formula, symmetry, functional, calculated bandgap [eV]
K2Bi2O2SSe, "P4mm, no. 99", DFT-PBEsol, 0.52